First-principles data

Within HSE06 ΔSCF on r2SCAN+rVV10 geometries, a W atom (in Cl3HOW; bonded to O and 3 Cl, and to 3 O of the surface) of the adsorbed product of the step O-WCl4* + H2O → O-WCl3(OH)* + HCl (earlier: WCl5 binds at O-H and loses Cl as HCl) on hydroxylated α-Al₂O₃ (0001) facet with bridge-bonded OH at a surface concentration of 15.3/nm² (surface coverage 0.73 nm⁻²) (remark: its lab check passed, but had no case like this; its calibration, in a metal, may not carry over; the product may have lower forms; about the mean of a spin-split line; less sure for a transition metal in a compound) is found to have an EB(W 4f7/2) (adsorbate-free surface E_vac = 0, calibrated to one experimental line) of 39.09 eV.